Calculations on InGaP2 [R-3m] with DFT-PBEsol yield a ρ_ab (phonon-limited, 300 K) of 35.35 micro-ohm cm, a phonon resistivity ρ_ph parallel to c at T = 300 K of 34.46 micro-ohm cm, a λ of 1.359 and an electronic MFP λ_e (T = 300 K) of 2.757 nm.